r2SCAN+rVV10 gives rhombohedral Sb [R-3m] a unscreened plasma energy of free electrons of 2.17 eV, a least unscreened plasma energy over polarisations of 1.75 eV, a lowest plasmon of 16.04 eV, a plasmonic quality −ε1/ε2 at 633 nm of 0.17, a sunlight absorbed by an opaque piece of 28 % and a daylight through a 10 nm film of 8 %.
r²SCAN gives the Hf-Rh compound HfRh [Immm] a unscreened plasma energy of free electrons of 3.74 eV, a least unscreened plasma energy over polarisations of 2.59 eV, a lowest plasmon of 12.92 eV, a sunlight absorbed by an opaque piece of 46 %, a daylight through a 10 nm film of 24 % and a width of hyperbolic range of 0.00 eV.
r²SCAN predicts that B2Ir5PSc2 [P4/mbm] has a unscreened plasma energy of free electrons of 3.95 eV, a least unscreened plasma energy over polarisations of 2.44 eV, a lowest plasmon of 21.90 eV, a sunlight absorbed by an opaque piece of 47 %, a daylight through a 10 nm film of 19 % and a width of hyperbolic range of 0.00 eV.
r²SCAN gives ScNi4Ga2 [Fmmm] a unscreened plasma energy of free electrons of 4.12 eV, a least unscreened plasma energy over polarisations of 3.58 eV, a lowest plasmon of 15.75 eV, a plasmonic quality −ε1/ε2 at 633 nm of 0.16, a sunlight absorbed by an opaque piece of 39 % and a daylight through a 10 nm film of 32 %.
r2SCAN+rVV10 predicts that SnBi2As3 (tin bismuth arsenide) [I4/mmm] has a unscreened plasma energy of free electrons of 5.91 eV, a least unscreened plasma energy over polarisations of 5.69 eV, a lowest plasmon of 5.78 eV, a plasmonic quality −ε1/ε2 at 633 nm of 1.9, a sunlight absorbed by an opaque piece of 14 % and a daylight through a 10 nm film of 11 %.
r²SCAN gives HfPdAgZn [F-43m] a unscreened plasma energy of free electrons of 4.94 eV, a lowest plasmon of 12.65 eV, a plasmonic quality −ε1/ε2 at 633 nm of 0.66, a sunlight absorbed by an opaque piece of 40 %, a daylight through a 10 nm film of 50 % and a mean interband ε2 from 800 to 2500 nm of 39.
r²SCAN predicts that the Zr-Ni-Ru compound Zr3Ni2Ru [P4/mmm] has a unscreened plasma energy of free electrons of 4.43 eV, a least unscreened plasma energy over polarisations of 3.85 eV, a lowest plasmon of 12.84 eV, a plasmonic quality −ε1/ε2 at 633 nm of 0.10, a sunlight absorbed by an opaque piece of 42 % and a daylight through a 10 nm film of 30 %.
r²SCAN predicts that YAuSn [P63mc] has a unscreened plasma energy of free electrons of 1.56 eV, a least unscreened plasma energy over polarisations of 1.03 eV, a lowest plasmon of 13.25 eV, a sunlight absorbed by an opaque piece of 49 %, a daylight through a 10 nm film of 14 % and a width of hyperbolic range of 0.00 eV.
r2SCAN+rVV10 predicts that Ti2Se2S [R-3m] has a unscreened plasma energy of free electrons of 3.03 eV, a least unscreened plasma energy over polarisations of 1.60 eV, a lowest plasmon of 6.33 eV, a sunlight absorbed by an opaque piece of 54 %, a daylight through a 10 nm film of 37 % and a width of hyperbolic range of 0.38 eV.
r²SCAN gives GeNiTe [P2_1/c] a unscreened plasma energy of free electrons of 2.24 eV, a least unscreened plasma energy over polarisations of 2.06 eV, a lowest plasmon of 17.82 eV, a sunlight absorbed by an opaque piece of 42 %, a daylight through a 10 nm film of 13 % and a width of hyperbolic range of 0.00 eV.
r2SCAN+rVV10 gives LaGaP (lanthanum gallium phosphide) [C2/m] a unscreened plasma energy of free electrons of 4.60 eV, a least unscreened plasma energy over polarisations of 2.64 eV, a lowest plasmon of 13.39 eV, a sunlight absorbed by an opaque piece of 49 %, a daylight through a 10 nm film of 54 % and a width of hyperbolic range of 0.41 eV.
r²SCAN predicts that the Pd-Au-Ga compound Pd8AuGa2 [C2/m] has a unscreened plasma energy of free electrons of 4.66 eV, a least unscreened plasma energy over polarisations of 4.17 eV, a plasmonic quality −ε1/ε2 at 633 nm of 0.50, a sunlight absorbed by an opaque piece of 34 %, a daylight through a 10 nm film of 27 % and a width of hyperbolic range of 0.00 eV.
r²SCAN gives the Zn-Ga-Al compound Zn7Ga12Al [R-3] a unscreened plasma energy of free electrons of 6.16 eV, a least unscreened plasma energy over polarisations of 6.01 eV, a lowest plasmon of 13.44 eV, a plasmonic quality −ε1/ε2 at 633 nm of 1.3, a sunlight absorbed by an opaque piece of 15 % and a daylight through a 10 nm film of 9 %.
r²SCAN predicts that the Zr-Ru-Ir compound Zr5Ru4Ir [P4/mmm] has a unscreened plasma energy of free electrons of 4.33 eV, a least unscreened plasma energy over polarisations of 4.06 eV, a lowest plasmon of 11.76 eV, a sunlight absorbed by an opaque piece of 44 %, a daylight through a 10 nm film of 25 % and a width of hyperbolic range of 0.00 eV.
r²SCAN predicts that the Ti-Nb-Zn compound Ti2NbZn2 [P-1] has a unscreened plasma energy of free electrons of 2.58 eV, a least unscreened plasma energy over polarisations of 2.23 eV, a lowest plasmon of 16.05 eV, a sunlight absorbed by an opaque piece of 40 %, a daylight through a 10 nm film of 19 % and a width of hyperbolic range of 0.00 eV.
r²SCAN predicts that GeNb2SiY2 [P4mm] has a unscreened plasma energy of free electrons of 3.44 eV, a least unscreened plasma energy over polarisations of 2.28 eV, a lowest plasmon of 16.31 eV, a sunlight absorbed by an opaque piece of 49 %, a daylight through a 10 nm film of 22 % and a width of hyperbolic range of 0.00 eV.
r²SCAN gives Sc12Ni6Te (scandium nickel telluride) [Im-3] a unscreened plasma energy of free electrons of 1.86 eV, a lowest plasmon of 13.51 eV, a sunlight absorbed by an opaque piece of 46 %, a daylight through a 10 nm film of 24 % and a mean interband ε2 from 800 to 2500 nm of 37.
r²SCAN gives the Sr-Ca-Mg compound SrCa2Mg [P4mm] a unscreened plasma energy of free electrons of 4.04 eV, a lowest plasmon of 8.67 eV, a plasmonic quality −ε1/ε2 at 633 nm of 1.5, a sunlight absorbed by an opaque piece of 28 %, a daylight through a 10 nm film of 60 % and a width of hyperbolic range of 0.00 eV.
r2SCAN+rVV10 predicts that the Ba-Sr-Au-Zn compound Ba3Sr2Au4Zn2 [P-3m1] has a unscreened plasma energy of free electrons of 2.87 eV, a least unscreened plasma energy over polarisations of 2.49 eV, a lowest plasmon of 3.68 eV, a width of clear window above plasmon of 0.00 eV, a plasmonic quality −ε1/ε2 at 633 nm of 1.1 and a sunlight absorbed by an opaque piece of 34 %.
r²SCAN gives the Yb-Au-Sn compound Yb2Au3Sn2 [R-3m] a unscreened plasma energy of free electrons of 2.72 eV, a least unscreened plasma energy over polarisations of 2.03 eV, a lowest plasmon of 12.43 eV, a plasmonic quality −ε1/ε2 at 633 nm of 0.01, a sunlight absorbed by an opaque piece of 38 % and a daylight through a 10 nm film of 20 %.
r²SCAN gives CaCu2P2 (calcium copper phosphide) [P4/nmm] a unscreened plasma energy of free electrons of 4.59 eV, a least unscreened plasma energy over polarisations of 2.36 eV, a lowest plasmon of 16.75 eV, a sunlight absorbed by an opaque piece of 50 %, a daylight through a 10 nm film of 50 % and a width of hyperbolic range of 0.66 eV.
r2SCAN+rVV10 gives the Ba-Sr-Pt-Ga compound BaSrPtGa [R3m] a unscreened plasma energy of free electrons of 3.28 eV, a least unscreened plasma energy over polarisations of 2.35 eV, a lowest plasmon of 6.47 eV, a plasmonic quality −ε1/ε2 at 633 nm of 0.77, a sunlight absorbed by an opaque piece of 43 % and a daylight through a 10 nm film of 48 %.
r²SCAN gives the Co-Ga compound CoGa5 [I4/mcm] a unscreened plasma energy of free electrons of 2.75 eV, a least unscreened plasma energy over polarisations of 2.69 eV, a lowest plasmon of 14.92 eV, a sunlight absorbed by an opaque piece of 38 %, a daylight through a 10 nm film of 9 % and a width of hyperbolic range of 0.00 eV.
r2SCAN+rVV10 predicts that the Ba-Rh-Ag-Bi compound Ba2Rh3AgBi4 [P-4m2] has a unscreened plasma energy of free electrons of 3.74 eV, a least unscreened plasma energy over polarisations of 2.71 eV, a lowest plasmon of 10.90 eV, a plasmonic quality −ε1/ε2 at 633 nm of 0.34, a sunlight absorbed by an opaque piece of 45 % and a daylight through a 10 nm film of 49 %.